Simulation summary

1. Ba2TmCu3O7 (Pmmm): r2SCAN ratio of the second-greatest to the greatest of the three principal plasma energies 0.56, share of sunlight that a flat surface absorbs 71 %, transmittance of daylight through a film 200 nm thick 1 %, plasmonic quality −ε1/ε2 at 555 nm 0.00, reflectance at 555 nm 18 %, contrast of the reflectance between polarisations at 555 nm 12 points
2. Pd5TlSb (P4/mmm): r2SCAN density 11.55 g/cm³, energy above competing phases -8 meV/atom, cohesive energy 3.96 eV/atom, states at Fermi level 0.17 per eV per atom